Ta<sub>6</sub>BSi<sub>2</sub> in P-62m, #189 was studied in BLYP (remark: doubtful: it includes the strain energy of another functional's geometry), where its E<sub>form</sub> equals -0.3 eV/atom.